* AgBSe$_2$ (P-1): v2-sregTM m$_e$* 0.37 m0
* La2PtPdP2 (P-6m2): SCAN mean density of states in a window of roughly ±0.4 eV centred on E$_F$ 0.310 states/eV per atom
* La-Co-Ga compound LaCo$_2$Ga$_5$ (Immm), (100) surface plane, 6.0 Å thick film: HSE06 hybrid DFT E$_{vac}$ − E$_F$ 4.06 eV
* CdI2-type titanium(IV) telluride, point defect Cr$_\text{Ti}$, on 1 of 9 sublattice sites: rev-vdW-DF2 substitution energy E$_{sub}$ 1.78 eV
* Pt-Ag compound Pt$_2$Ag$_3$ (R-3m): DFT (PBEsol) lowest zone-center optical phonon frequency (negative if imaginary) 36.88 cm^-1
* ZrMoSi (Pnma), (001) surface, 8.2 Å film: optB88-vdW (remark: doubtful: it includes the strain energy of another functional's geometry) surface energy per unit area 2.51 J m-2
* Mn-Fe-Ni compound MnFe$_5$Ni$_4$ (P4mm): DFT (PBEsol) isotropic aggregate V$_S$ 3.132 km s⁻¹, Debye temperature from elastic wave velocities 472.6 K
* copper zirconium telluride Cu$_2$ZrTe$_3$ (C2/m): DFT (PBEsol) theoretical density 6.938 g/cm3, average distance from each atom to its closest neighbor 2.610 Å, unit-cell parameter a 20.16 Å, b 4.004 Å, unit cell dimension c 7.205 Å, cell angle beta (conventional cell) 98.31 deg
* scandium iron germanide ScFeGe (I4/mmm), (001) surface plane, 12.5 Å thick film: PBEsol+DMFT highest long-lived on-site d-electron moment in the paramagnetic (PM) phase 0.258 μ_B, maximum instantaneous local moment of a d shell 1.718 μ_B, quasiparticle mass renormalization 1.415
* Hf$_2$VSe$_3$Te$_3$ (Cm), isolated sheet, 2 ML: r2SCAN+D3(BJ) total magnetic moment per atom 0.17 μ_B/atom
* ordered Ni$_2$Ge$_{0.5}$Si$_{0.5}$ (P4mm), point defect Fe$_\text{Ni}$ (12-fold site), on 1 of 16 sublattice sites: DFT (PBEsol) substitution energy E$_{sub}$ 0.78 eV
* zirconium tantalum selenide Zr$_2$TaSe$_6$, neutral point defect V$_\text{Ta}$ in a sheet, 36-atom supercell: DFT-LDA E$_{vac}$ − E$_F$ 5.79 eV
* L12 MnPt$_3$ (Pm-3m), point defect Ni$_\text{Pt}$, on 1 of 24 sublattice sites: r2SCAN meta-GGA mean density of states in a window of roughly ±0.4 eV centred on E$_F$ 0.652 states/eV per atom, spin polarization near the Fermi level 11.56 %, total magnetization of the cell 36.65 μ_B, maximum site-projected spin moment 3.976 μ_B
* Ti-Ta-Nb compound TiTa$_2$Nb$_6$ (C2/m): HSE06 hybrid DFT (remark: doubtful: it includes the strain energy of another functional's geometry) formation enthalpy 0.02 eV per atom
* Mg$_2$Zn$_2$STe$_3$ (Pm), point defect I$_\text{S}$, on 1 of 4 sublattice sites: PBEsol+D3 calculated largest E$_g$ near the Fermi energy 1.380 eV, calculated HOMO-LUMO energy gap ΔE$_{HL}$ 0.000 eV
* InGaAsSb (Pmm2), neutral point defect As$_\text{Ga}$ (site 1 of 3), vs. pure elements, 24 atoms/cell: PET-OMAD-S (machine-learned potential) defect formation energy 1.37 eV
* cesium rubidium lead bromide Cs$_3$RbPb$_4$Br$_{12}$ (Im-3m): mTASK calculated energy band gap 3.16 eV
* gold indium chromium sulfide AuInCr$_4$S$_8$ (F-43m): SCAN maximum site-projected spin moment 3.002 μ_B
* Mg-Ni-In compound MgNi$_2$In$_4$ (R-3m), (10-11) surface plane, 7.4 Å thick film: HSE12s calculated energy band gap 0.00 eV
* K2CdSnS4 (I-4), (100) surface, 10.9 Å film: HSE06 hybrid DFT calculated energy band gap 2.90 eV; vs measured: bulk K2CdSnS4 (monoclinic): band gap = 2.2 eV
* W$_2$Mo$_2$Se$_5$Te$_3$ (Pm), neutral point defect V$_\text{Se}$ (site 1 of 5), 24-atom supercell: DD-RSH-CAM calculated largest E$_g$ near the Fermi energy 0.955 eV, calculated HOMO-LUMO energy gap ΔE$_{HL}$ 0.955 eV
* cesium potassium titanium fluoride Cs$_2$KTiF$_6$ (Fm-3m), neutral point defect V$_\text{Cs}$, 30-atom supercell: DFT (PBEsol) mean density of states in a window of roughly ±0.4 eV centred on E$_F$ 0.446 states/eV per atom, spin polarization near the Fermi level 79.28 %, total magnetization of the cell 2 μ_B, maximum site-projected spin moment 0.576 μ_B
* ordered Ga$_{0.4}$Al$_{0.6}$P (R3m), (11-20) surface plane, 7.7 Å thick film: HSE06 hybrid DFT calculated energy band gap 2.03 eV
* Sc$_2$BiSbTe$_6$ (Cm): r2SCAN+D3(BJ) harmonic mean of the directional hole effective masses 0.341 m0
* thallium indium zirconium telluride TlIn$_3$ZrTe$_4$ (P-1): SOGGA11 (remark: doubtful: it includes the strain energy of another functional's geometry) formation enthalpy -0.51 eV per atom
* SnZnTe2 (P63mc), sheet, 2 layers: rVV10 (remark: doubtful) CBM depth below vacuum 5.29 eV
* La-Hf-Bi compound La$_3$HfBi$_5$ (P6$_3$/mcm), point defect Sr$_\text{La}$, on 1 of 12 sublattice sites: vdW-DF (remark: doubtful: it includes the strain energy of another functional's geometry) substitution energy E$_{sub}$ 0.11 eV
* In$_3$Ga$_3$AsP$_5$ (Pm): DFT (PBEsol) formation enthalpy -0.21 eV per atom
* calcium platinum phosphide CaPtP (P6$_3$/mmc), (11-20) surface plane, 6.0 Å thick film: r2SCAN meta-GGA mean density of states in a window of roughly ±0.2 eV centred on E$_F$ 0.995 states/eV per atom
* tetragonal H$_4$NBr, isolated sheet, 2 ML: HSE06+D3 CBM depth below vacuum 2.31 eV
* magnesium tin oxide MgSn$_2$O$_5$ (Cmc2$_1$), neutral point defect V$_\text{O}$ (site 3 of 5), 32-atom supercell: r2SCAN meta-GGA calculated largest E$_g$ near the Fermi energy 1.643 eV, calculated HOMO-LUMO energy gap ΔE$_{HL}$ 1.643 eV
* ErSCl (Pmmn): r2SCAN+D3(BJ) total magnetic moment per atom 1.00 μ_B/atom